Crystal & Space group & Method & Result \\
\hline
orthorhombic BaCu2Zn5 & Immm & r²SCAN & Ba-site V_zz -5.97 ×10²¹ V/m²; quadrupole asymmetry parameter for barium 0.75; magnitude of C_Q(Ba) 34.0 MHz; highest ν_NQR(Ba) 18.6 MHz; Cu-site V_zz 0.51 ×10²¹ V/m²; quadrupole asymmetry parameter for copper 0.92 \\
hexagonal Mg3ReH7 & P6_3/mmc & r²SCAN & basal-plane hole effective mass 3.0 m_0; hole effective mass along [001] 4.4 m_0 \\